Simulation summary

Ag8In2Ga in C2/m, No. 12 | DFT (r2SCAN) | resistivity times mean free path along worst axis 11.9 ×10⁻¹⁶ Ω m²
LaNiRuAs2 in P4/nmm, No. 129 | DFT (r2SCAN) | unscreened plasma energy of free electrons 3.58 eV | least unscreened plasma energy over polarisations 2.75 eV | lowest plasmon 16.74 eV | sunlight absorbed by an opaque piece 49 % | daylight through a 10 nm film 26 % | width of hyperbolic range 0.00 eV
CeAgP4O12 in P2_1/c, No. 14 | r2SCAN+U shifted to the HSE06 gap | refractive index at long wavelengths 1.62 | electronic permittivity 2.61 | refractive index at 589 nm 1.63 | birefringence at long wavelengths 0.033 | birefringence at 589 nm 0.035 | Abbe number 83
LaCoCuAl5 in Imm2 | DFT (r2SCAN) | field gradient Vzz (La) 12.8 ×10²¹ V/m² | field gradient's asymmetry (La) 0.03 | quadrupole coupling size (La) 64.0 MHz | highest NQR line (La) 13.7 MHz | field gradient Vzz (Co) 2.01 ×10²¹ V/m² | field gradient's asymmetry (Co) 0.68